First-principles data

Q: What does r2SCAN on HSE06 geometries give for Ga on Ge's site next to Si on Ge's site in rutile GeO2 (P42/mnm) (charge 0, spin 1/2, about Cs symmetry, nucleus: Ge with 6 O at 1.87 to 1.92 Å, 4.27 Å from the atom with the most spin, mean of 2 alike) (remark: the isotropic part lacks core polarization)?
A: The a_iso(⁷³Ge) is 2.50 MHz and the ⁷³Ge dipolar hyperfine constant T (A∥ = a_iso + 2T) is -0.02 MHz.

Task: estimate the r2SCAN on HSE06 geometries result for Mg on Ge's site in diamond-cubic Ge (Fd-3m) (at the measured lattice, charge -1, spin 1/2, about Cs symmetry, nucleus: Ge with 3 Ge at 2.42 to 2.44 Å and 1 Mg at 2.51 Å, 4.17 Å from the atom with the most spin, mean of 2 alike) (remark: not fully relaxed; probably depends on the cell's size; sensitive to the k-mesh; the isotropic part lacks core polarization).
Answer: a_iso(⁷³Ge) -5.69 MHz and ⁷³Ge dipolar hyperfine constant T (A∥ = a_iso + 2T) -1.87 MHz